1. AuLu3Ni2 (space group P4/mmm, no. 123): MACE-MPA-0 (machine-learned potential) lowest optical-branch frequency at the BZ center (negative for an imaginary mode) 29.25 cm⁻¹
2. AlP (space group P42/mnm, no. 136), (100) biaxial strain, ε = -1.5%: r²SCAN lowest optical-branch frequency at the BZ center (negative for an imaginary mode) 51.75 cm⁻¹, mean electronic dielectric constant ε∞ 7.131, directionally averaged long-wavelength refractive index 2.670; vs measured: unstrained AlP (F-43m): electronic permittivity 7.54; unstrained AlP (zincblende, F-43m): refractive index 3 (298 K)
3. O2Si (space group I4/m, no. 87): HSE lowest optical-branch frequency at the BZ center (negative for an imaginary mode) 242.3 cm⁻¹
4. C3MoTaW (space group P-6, no. 174), lattice parameters set to WMoCrC3 values: HSE lowest optical-branch frequency at the BZ center (negative for an imaginary mode) 193.1 cm⁻¹
5. rhombohedral BaBiO3 (space group R-3, no. 148), (11-20) plane strained biaxially by +2.25%, remaining dimensions unchanged: r²SCAN (remark: doubtful: the cells may differ in a second way, such as a distortion that only some of them made, so their differences needn't come from the stated change) lowest optical-branch frequency at the BZ center (negative for an imaginary mode) 51.41 cm⁻¹
6. LaNiPtZn (space group R3m, no. 160): GGA-PBEsol (remark: doubtful: differences from other cells or methods may come from unequal k-meshes, smearings or other settings) lowest optical-branch frequency at the BZ center (negative for an imaginary mode) 79.52 cm⁻¹
7. Hf2SSe5Sn (space group Cm, no. 8), ε_[010] = +1%, uniaxial: rVV10 lowest optical-branch frequency at the BZ center (negative for an imaginary mode) 36.85 cm⁻¹
8. MnPbTi (space group P63/mmc, no. 194): MACE-MPA-0 (machine-learned potential) lowest optical-branch frequency at the BZ center (negative for an imaginary mode) 37.17 cm⁻¹
9. Al7Co (space group Fm-3m, no. 225), lattice parameters set to CoPd7 values: SOGGA lowest optical-branch frequency at the BZ center (negative for an imaginary mode) 111.6 cm⁻¹
10. AsN6Sb (space group R3, no. 146), ε_[11-20] = +1.5%, uniaxial: GGA-PBEsol lowest optical-branch frequency at the BZ center (negative for an imaginary mode) 119.8 cm⁻¹
11. SrCuO2 (space group Cmcm), at 5 GPa: PET-MAD-S 1.6 (machine-learned potential) lowest optical-branch frequency at the BZ center (negative for an imaginary mode) 74.40 cm⁻¹
12. AlMnSn (space group P42/mmc, no. 131), lattice parameters set to MnGaAl values: HSE (remark: doubtful) lowest optical-branch frequency at the BZ center (negative for an imaginary mode) -419.1 cm⁻¹
13. NiFe3 (space group Pmmm): r²SCAN lowest optical-branch frequency at the BZ center (negative for an imaginary mode) 92.15 cm⁻¹
14. HgYAuGa (space group F-43m), on the lattice of MgYAuGa: PET-OMat-S (machine-learned potential) lowest optical-branch frequency at the BZ center (negative for an imaginary mode) 83.15 cm⁻¹
15. ordered In0.5Ga0.5S0.25Se0.75 (space group Pm, no. 6), (001) plane strained biaxially by -3%, remaining dimensions unchanged: rVV10 lowest optical-branch frequency at the BZ center (negative for an imaginary mode) 45.97 cm⁻¹
16. ordered Ga2BiAs0.5Sb0.5 (space group P3m1, no. 156): HSE lowest optical-branch frequency at the BZ center (negative for an imaginary mode) 28.38 cm⁻¹